{"compound": "Sr8In2P", "space_group": "P-1", "system": "neutral v_Sr (6-fold site), 33-atom simulation cell", "method": "GGA-PBEsol", "DOS within ~0.4 eV of E_F [states/eV per atom]": 0.922}
{"compound": "Sr4Zn2N2AsP", "space_group": "Pm", "method": "GGA-PBEsol", "remark": "doubtful", "mean high-frequency relative permittivity": 9.045, "polarization-averaged long-wavelength refractive index": 3.007}
{"compound": "Sc3Pd2", "space_group": "P4/mmm", "method": "DFT-LDA", "DOS within ~0.2 eV of E_F [states/eV per atom]": 1.088}
{"compound": "Sc3Ru2Ni", "space_group": "P4/mmm", "system": "Fe_Ni, 1-in-4 replacement", "method": "HISS", "DOS within ~0.4 eV of E_F [states/eV per atom]": 0.364, "spin polarisation in the vicinity of the Fermi level [%]": -3.52, "net spin magnetization integrated over the cell [μB]": 2.326, "largest on-site spin moment [μB]": 3.134}
{"compound": "NbIr3", "space_group": "Pm-3m", "system": "In substituting for Ir, 1 in 24", "method": "PET-MAD-S 1.6 (machine-learned potential)", "energy of substitution [eV]": 1.46}
{"compound": "Mo2AsP", "space_group": "P-6m2", "system": "W_Mo, 1-in-18 replacement", "method": "r²SCAN", "energy of substitution [eV]": 0.62}
{"compound": "Au6Sn3Bi", "space_group": "Cmc21", "system": "(010) surface, 10.8 Å film", "method": "HSE", "remark": "doubtful: it includes the strain energy of another functional's geometry", "surface energy [J/m2]": 0.48}
{"compound": "Zr6NbRh5", "space_group": "Immm", "method": "HISS", "DOS within ~0.4 eV of E_F [states/eV per atom]": 0.538}
{"compound": "Mg2Cd3Se2Te3", "space_group": "Imm2", "system": "neutral v_Te (next to 2 Cd and 2 Mg), 30-atom cell, chemical potentials of the pure elements", "method": "HSE", "remark": "doubtful: it includes the strain energy of another functional's geometry", "defect formation enthalpy ΔH_f [eV]": 3.11}
{"compound": "(100) In6Ga2Bi surface", "space_group": "C2/m", "system": "d_slab = 9.6 Å", "method": "WC", "remark": "doubtful: it includes the strain energy of another functional's geometry", "surface energy [J/m2]": 0.50}
{"compound": "V2W3N5", "space_group": "Cm", "system": "Sb_W (site 2 of 3), 1-in-9 replacement", "method": "HSE", "remark": "doubtful: the cell isn't fully relaxed", "DOS within ~0.4 eV of E_F [states/eV per atom]": 0.139}
{"compound": "Ga5Al2Sb7", "space_group": "I-4m2", "system": "Sn substituting for Sb (site 4 of 4), 14.3% Sn", "method": "HSE", "remark": "doubtful", "calculated largest gap near E_F [eV]": 0.505}
{"compound": "PtTa2Se6", "system": "Sn_Ta in a sheet, 1-in-6 replacement", "method": "r2SCAN+SOC", "DOS within ~0.4 eV of E_F [states/eV per atom]": 0.228}
{"compound": "YNiCuSi2", "space_group": "I-4m2", "method": "HSE03", "calculated bandgap energy [eV]": 0.00}
{"compound": "(10-10) Ni6Zn2Ge surface", "space_group": "P-62m", "system": "d_slab = 17.6 Å", "method": "HSE", "remark": "doubtful: it includes the strain energy of another functional's geometry", "surface energy [J/m2]": 1.79}
{"compound": "MoSi2-type Ti2Pd", "space_group": "I4/mmm", "system": "Y substituting for Ti, 1 in 18", "method": "HSE", "energy of substitution [eV]": 1.08}